DFT results

an adsorbate layer of C2H5 on Ni2Al3(10-11) with Al termination (in-plane cell area 1.21 nm²) was studied in RPBE//rev-vdW-DF2 (remark: not checked against measurements), where its integral formation energy per adsorbate at 6.6 nm⁻², CH4(g)/H2(g) references equals 1.72 eV and its integral formation energy per adsorbate at 8.3 nm⁻², CH4(g)/H2(g) references equals 2.03 eV.
Within rev-vdW-DF2, H-covered Ir(100) surface (atomic H adlayer) (in-plane cell area 1.19 nm²) is found to have an adsorbate formation energy averaged over the layer, 15.9 nm⁻², with the chemical potential set by H2(g) of -0.63 eV, an adsorbate formation energy averaged over the layer, 21.0 nm⁻², with the chemical potential set by H2(g) of -0.56 eV and an adsorbate formation energy averaged over the layer, 23.5 nm⁻², with the chemical potential set by H2(g) of -0.52 eV.